Simulation summary

Calculations on H2O2 adsorbed on α-quartz SiO2(0001) with 9.7 geminal silanols per nm² (coverage 0.70 per nm², intact) with r2SCAN+rVV10 yield a deformation energy of the surface of 0.27 eV, a deformation energy of the adsorbate of 0.01 eV, an interaction energy of the deformed adsorbate and surface of -0.91 eV, a nonlocal dispersion term of the adsorption energy of -0.13 eV, a zero-point energy change on adsorption of 0.06 eV and a highest harmonic wavenumber of the adsorbate of 3750 cm-1. With r2SCAN+rVV10, we obtain for AlMe3 adsorbed on Si(100)-(2×1), with one OH and one H on each dimer, and every OH on the same side of the row (non-dissociative adsorption, θ = 0.85 nm⁻²) (remark: at best metastable, as a reacted form is lower in r2SCAN+rVV10) a deformation energy of the surface of 0.16 eV, a deformation energy of the adsorbate of 0.29 eV, an interaction energy of the deformed adsorbate and surface of -1.75 eV and a nonlocal dispersion term of the adsorption energy of -0.32 eV.